Calculations on the Ru-Rh compound Ru7Rh in No. 225 with PBEsol yield a theoretical band gap of 0.00 eV.